BaPt<sub>2</sub>S<sub>3</sub> [P4<sub>1</sub>2<sub>1</sub>2, #92], neutral vacancy on the Pt sublattice (V<sub>Pt</sub>), 24-atom cell, μ<sub>i</sub> = μ<sub>i</sub>(pure element); PBE; defect formation energy 2.4 eV
LaYAl<sub>2</sub>O<sub>6</sub> [R32, #155], neutral La antisite on the Y site (La<sub>Y</sub>), 40-atom cell, μ<sub>i</sub> = μ<sub>i</sub>(pure element); PBEsol (remark: doubtful: it includes the strain energy of another functional's geometry); defect formation energy -0.2 eV
MgZnO<sub>2</sub> [Cm, #8], neutral vacancy on the O sublattice (V<sub>O</sub>) (site 5 of 6), 24-atom cell, μ<sub>i</sub> = μ<sub>i</sub>(pure element); SevenNet-l3i5+D3(BJ) (machine-learned potential); defect formation energy 4.7 eV
HfSnS<sub>4</sub> [P3m1, #156], neutral vacancy on the S sublattice (V<sub>S</sub>) (site 3 of 4), 24-atom cell, μ<sub>i</sub> = μ<sub>i</sub>(pure element); r2SCAN+D3(BJ); defect formation energy 4.6 eV
Cu2O [Pn-3m], neutral Cu vacancy, 24-atom cell, O-rich; PBE (remark: doubtful: it includes the strain energy of another functional's geometry); defect formation energy -0.5 eV
B<sub>2</sub>CSe [R3m, #160], neutral vacancy on the Se sublattice (V<sub>Se</sub>), 28-atom cell, μ<sub>i</sub> = μ<sub>i</sub>(pure element); PBE; defect formation energy 0.4 eV
NaHS [P21/m], neutral Na vacancy, 36-atom cell, from the pure elements; LDA (remark: doubtful: it includes the strain energy of another functional's geometry); defect formation energy 3.4 eV
Cd<sub>2</sub>SiGeAs<sub>4</sub> [I-4, #82], neutral vacancy on the Ge sublattice (V<sub>Ge</sub>), 32-atom cell, μ<sub>i</sub> = μ<sub>i</sub>(pure element); LDA (remark: doubtful: it includes the strain energy of another functional's geometry); defect formation energy 3.4 eV